DFT results

Crystal & Space group & System & Functional & Volume [Å³ per atom] \\
\hline
Mg6TaNbN6 & Amm2 & - & LDA+SOC & 13 \\
RbLi2BiBr3Cl3 & P1 & +1% biaxial strain in the (100) plane & DFT-PBEsol & 32 \\